r2SCAN gives Zn2PdSr3Sb4 (Cm) (ISPIN = 1) a volumetric mass density of 5.89 g/cm3, an atomisation energy per atom of 3.07 eV atom⁻¹ and a density of states at the Fermi energy of 0.115 per eV per atom.
r2SCAN gives ReBe2 (P6/mmm) a volumetric mass density of 11.67 g/cm3, an atomisation energy per atom of 5.21 eV atom⁻¹ and a density of states at the Fermi energy of 0.334 per eV per atom. As measured, ReBe2 (P63/mmc) has a density of 11.632 g/cm³ (X-ray density).